Formula & Space group & Case & Method & Remark & Mean electron effective mass [m_e] & experiment \\
\hline
Li2TiWO6 & P4/m & - & DFT-PBEsol & doubtful & 0.48 & - \\
TiSO5 & Pnma & - & DFT-PBE & doubtful & 1.11 & - \\
ScGe2SbTe5 & P3m1 & strained +4.5% in shear between [1-100] and [0001] & rVV10 & - & 0.43 & - \\
GeSnO4 & Pmn21 & - & DFT-PBEsol & - & 0.19 & - \\
ZnAl2S4 & Fd-3m & +1.6% strain along [110], no Poisson relaxation & DFT-PBE & - & 0.29 & - \\
ScInN2 & P4/mmm & - & DFT (LDA) & doubtful & 0.11 & - \\
Cd6Se5Te & R3 & - & r2SCAN+D3(BJ) & - & 0.10 & - \\
LaAgTa2O7 & I-4m2 & - & r2SCAN+D3(BJ) & - & 0.54 & - \\
CaCu2O4 & I41/a & - & DFT-PBEsol & - & 2.89 & - \\
InGa3Se3S & P3m1 & - & r2SCAN+rVV10 & - & 0.15 & - \\
GeSi2N4 & Imma & +0.8% (001) biaxial strain & GFN1-xTB (tight binding) & - & 0.35 & - \\
Al3As2Sb & I-4m2 & +1.5% uniaxial strain along [001], other dimensions held & r2SCAN+D3(BJ) & doubtful & 0.34 & - \\
CaSrTi2O6 & Amm2 & - & DFT (r2SCAN) & - & 0.69 & - \\
NaAsF6 & R-3 & - & DFT-PBEsol & - & 0.78 & - \\
CuBiBr2I2 & P2/m & 6 GPa & PBE+D3(BJ) & - & 0.36 & - \\
monoclinic InSe & C2/m & - & LDA (VWN) & - & 0.19 & InSe (phase not stated): electron mass = 0.143 m_e \\